Computed values

Compound & Symmetry & System & Functional & Result & experiment \\
\hline
α-quartz SiO2 & P3121 & +1.5% biaxial strain in the (0001) plane & HSE06+D3(BJ) & calculated E$_{gap}$ 7.4 eV & unstrained SiO2 (quartz, P3121): band gap = 9.0 eV (approximate) \\
Li3Al2NiO6 & C2/m & - & PET-OMat-S (machine-learned potential) & average volume per atom 8 Å3/atom & - \\